First-principles data

## amorphous 2:1:3 indium-gallium-zinc oxide, O atom (bonded to 2 In and 2 Zn; 3.66 Å from the defect) at an O vacancy (charge +2; the missing O was bonded to 3 In and 1 Ga; nearest metals In at 2.2 Å, In at 2.3 Å, In at 2.5 Å, Ga at 2.6 Å and Ga at 3.1 Å)
LAK on r2SCAN geometries results
remark: such values missed their lab check; a learned potential made the glass; the sign means little, as η is near 1
¹⁷O C_Q: -2.81 MHz

## amorphous Ga₂O₃ (a-Ga₂O₃), O atom (bonded to 3 Ga at 1.84 to 1.93 Å), defect-free, quenched sample 6
LAK on r2SCAN geometries results
remark: such values missed their lab check; a learned potential made the glass
¹⁷O C_Q: 5.00 MHz

## In-Ga-O in the amorphous phase (In:Ga at. ratio 1:5), O atom (bonded to 4 Ga at 1.96 to 2.19 Å), defect-free, quenched sample 3
LAK on r2SCAN geometries results
remark: such values missed their lab check; a learned potential made the glass
¹⁷O C_Q: -2.00 MHz

## Ga-Zn-O in the amorphous phase (Ga:Zn at. ratio 5:1), O atom (neighbours Ga at 1.85 Å (which has 4 O), Ga at 1.90 Å (4 O), Ga at 1.94 Å (3 O); 2.88 Å from the defect) at an O vacancy (charge 0; the missing O was bonded to 2 Ga and 1 Zn; nearest metals Ga at 1.6 Å, Ga at 1.7 Å, Zn at 2.6 Å, Ga at 3.0 Å and Ga at 3.3 Å)
DFT (r2SCAN) results
remark: such values missed their lab check; a learned potential made the glass
¹⁷O C_Q: 5.65 MHz
asymmetry ηQ of the quadrupole coupling tensor: 0.45

## amorphous 3:2:1 indium-gallium-zinc oxide, O atom (bonded to 2 In, 1 Ga and 1 Zn; 3.86 Å from the defect) at interstitial H (charge +1; as a hydroxyl; nearest metals Ga at 2.4 Å, Ga at 2.6 Å, Ga at 2.6 Å, In at 2.6 Å and In at 2.9 Å)
DFT (r2SCAN) results
remark: such values missed their lab check; a learned potential made the glass; the sign means little, as η is near 1
¹⁷O C_Q: 2.45 MHz
asymmetry ηQ of the quadrupole coupling tensor: 0.91

## amorphous In-Ga-Zn oxide (In:Ga:Zn = 3:1:1), O atom (bonded to 2 In and 1 Ga; 1.75 Å from the defect) at interstitial H (charge +1; as a hydroxyl; nearest metals In at 2.6 Å, Ga at 2.7 Å, In at 2.7 Å, In at 2.9 Å and In at 3.0 Å)
HSE06 on r2SCAN geometries results
remark: such values missed their lab check; a learned potential made the glass
¹⁷O C_Q: 2.49 MHz

## In-Zn-O in the amorphous phase (In:Zn at. ratio 1:3), O atom (bonded to 2 In and 2 Zn; 3.72 Å from the defect) at interstitial H (charge -1; as H on metal; nearest metals Zn at 1.6 Å, Zn at 1.7 Å, Zn at 2.0 Å, Zn at 2.6 Å and Zn at 3.4 Å)
LAK on r2SCAN geometries results
remark: such values missed their lab check; a learned potential made the glass; usually not the lowest form at this charge; the sign means little, as η is near 1
¹⁷O C_Q: 2.38 MHz

## amorphous In-Ga-Zn oxide (In:Ga:Zn = 1:1:2), O atom (bonded to 2 In and 2 Zn; 2.89 Å from the defect) at an O vacancy holding two H (charge 0; as two H on metals; the missing O was bonded to 2 In and 2 Zn; nearest metals Zn at 1.8 Å, In at 2.2 Å, In at 2.4 Å, Zn at 2.6 Å and Ga at 3.3 Å)
HSE06 on r2SCAN geometries results
remark: such values missed their lab check; a learned potential made the glass
¹⁷O C_Q: 1.89 MHz

## amorphous 5:1:3 indium-gallium-zinc oxide, O atom (bonded to 3 In and 1 Zn; to 4 In and 1 Zn without the defect; 2.68 Å from the defect) at interstitial H (charge -1; as H on metal; nearest metals In at 1.8 Å, In at 2.0 Å, Zn at 2.5 Å, Zn at 2.7 Å and In at 2.9 Å)
LAK on r2SCAN geometries results
remark: such values missed their lab check; a learned potential made the glass; usually not the lowest form at this charge
¹⁷O C_Q: 3.08 MHz

## amorphous Ga-Zn oxide (Ga:Zn = 1:1), O atom (bonded to 4 Zn; 3.06 Å from the defect) at interstitial H (charge +1; as a hydroxyl; nearest metals Zn at 2.2 Å, Ga at 2.3 Å, Zn at 2.4 Å, Zn at 2.6 Å and Ga at 2.6 Å)
LAK on r2SCAN geometries results
remark: such values missed their lab check; a learned potential made the glass
¹⁷O C_Q: 1.66 MHz

## In-Zn-O in the amorphous phase (In:Zn at. ratio 5:1), O atom (bonded to 3 In and 1 Zn at 2.04 to 2.28 Å), defect-free, quenched sample 7
r2SCAN with semicore states results
remark: such values missed their lab check; a learned potential made the glass; the sign means little, as η is near 1
¹⁷O C_Q: -3.34 MHz

## In-Ga-O in the amorphous phase (In:Ga at. ratio 2:1), O atom (neighbours Ga at 1.82 Å (which has 5 O), In at 2.09 Å (5 O), In at 2.31 Å (6 O); 2.55 Å from the defect) at interstitial H (charge -1; as H on metal; nearest metals Ga at 1.7 Å, In at 1.9 Å, Ga at 3.0 Å, In at 3.2 Å and In at 3.4 Å)
HSE06 on r2SCAN geometries results
remark: such values missed their lab check; a learned potential made the glass; the structure isn't a minimum in HSE06; usually not the lowest form at this charge
¹⁷O C_Q: 5.45 MHz
asymmetry ηQ of the quadrupole coupling tensor: 0.31